Simulation summary

Formula	System	Theory	Remark	Segregation energy from a substitutional site in bulk MoSi2 (negative if bound) [eV]
substitutional Cu on Si sites at the MoSi₂(110)/TaN(0001) interface (tetragonal MoSi₂, Ta-terminated WC-type TaN)	substituting on the most compressed Si site, one solute atom per 0.71 nm², matched at 4:9 surface cells, rotated by 0.1°, TaN strained by 2.8% and 2.5%	r2SCAN	not checked against measurements; an idealized interface, with no sites tried inside the TaN	-0.37
Al replacing Si at the coincidence heterointerface of the tetragonal polymorph of MoSi₂, (110) face, and the N-terminated (111) face of TiN	substituting on the most open Si site, one solute atom per 0.71 nm², matched at 4:9 surface cells, rotated by 0.1°, TiN strained by 0.9% and 0.6%	r2SCAN	not checked against measurements; an idealized interface, with no sites tried inside the TiN; the solute relaxes over 1 Å off that site	-0.04
copper substituted for silicon at the (114)[11̄0] symmetrical tilt grain boundary in C11b-structured MoSi₂	substituting for Si 2.6 Å from the boundary plane, one solute atom per 0.81 nm²	r2SCAN	not checked against measurements	-0.44